First-principles data

Formula & Symmetry & System & Method & Remark & Result \\
\hline
C12H6N2O2S & P2_1/c & at 2 gigapascals & DFT (LDA) & doubtful: the result may have an error that comes from the set-up or the analysis & hole mass (harmonic mean over directions) 2.679 m_e \\
Ba2Sr2Se3Te & I4/mmm & at 4 gigapascals & DFT (LDA) & - & hole mass (harmonic mean over directions) 0.354 m_e \\
KAsHf2O6 & Amm2 & at 9 gigapascals & DFT (r2SCAN) & - & hole mass (harmonic mean over directions) 1.785 m_e \\
Cd5Pb2S6Se & R3m & - & AK13 & doubtful & hole mass (harmonic mean over directions) 2.561 m_e \\
Ge7Se6Te & C2/m & - & GAM & - & hole mass (harmonic mean over directions) 0.116 m_e \\
Pb3Cd2S5 & I4/mmm & -1.5% isotropic strain within the (100) plane & DFT-PBEsol & doubtful: the gap is so narrow that the bands may be inverted & hole mass (harmonic mean over directions) 0.215 m_e \\
FeGaAl & I4mm & - & DFT (r2SCAN) & doubtful: the gap is so narrow that the bands may be inverted & hole mass (harmonic mean over directions) 0.234 m_e \\
CaGeC2O6 & R-3 & - & DFT (r2SCAN) & - & hole mass (harmonic mean over directions) 2.534 m_e; median energy of the optical transitions 8.010 eV \\